DFT results

Calculations on K2NbO3F in I4mm, No. 107 with AM05 yield a calculated smallest direct gap of 2.549 eV. With HSE06, we obtain for Li2CdGeBr6 in R3 a calculated smallest direct gap of 3.639 eV. Calculations on ZnIn3AsTe4 in P1, No. 1 with HSE06 yield a calculated smallest direct gap of 1.450 eV, a hole mass (harmonic mean over directions) of 0.222 m_e, a shear modulus (Hill average) of 18.34 GPa, a Young's modulus (Hill average) of 45.52 GPa, a Poisson's ratio (Hill average) of 0.241 and a longitudinal speed of sound in a polycrystal of 3.111 km/s. Calculations on cadmium monoxide in Pm-3n, No. 223 with r²SCAN yield a calculated smallest direct gap of 0.567 eV. In the lab, CdO (rock salt, Fm-3m) shows a smallest direct gap of 2.3 eV. Calculations on vacancy-ordered double perovskite cesium hexabromotellurate(IV) with RS-DDH yield a calculated smallest direct gap of 3.582 eV. Calculations on sodium yttrium sulfide in I41/amd, No. 141 with optB88-vdW yield a calculated smallest direct gap of 2.129 eV. Calculations on InAl2Te3 in C2/m, No. 12 with rVV10 yield a calculated smallest direct gap of 0.973 eV. With HSE06, we obtain for Cs6OTe2 in P-3m1, No. 164 a calculated smallest direct gap of 2.668 eV. Calculations on BeZn3SeTe3 in Pmm2, No. 25 with HSE06 yield a calculated smallest direct gap of 2.271 eV. Calculations on Na2AlGaS4 in I-42m, No. 121 with r2SCAN-L yield a calculated smallest direct gap of 3.553 eV. Calculations on wurtzite AlN in P63mc (-1.5% biaxial strain in the (11-20) plane) with r²SCAN yield a calculated smallest direct gap of 4.986 eV. As measured, unstrained AlN (2H, P63mc) has a band gap of 6.2 eV (direct). With GW (G0W0 from HSE06), we obtain for SiSSe in Ima2 a calculated smallest direct gap of 4.951 eV. With mBEEF, we obtain for indium orthoniobate in Pnc2, No. 30 a calculated smallest direct gap of 3.932 eV. Calculations on GaAl5As6 in Pmm2 with HSE06 yield a calculated smallest direct gap of 2.112 eV. With revTPSS, we obtain for Te2SeSO8 in Cm, No. 8 (+2% biaxial strain parallel to (010)) a calculated smallest direct gap of 3.349 eV. With r²SCAN, we obtain for InGa4Al3P8 in R3m, No. 160 a calculated smallest direct gap of 1.630 eV.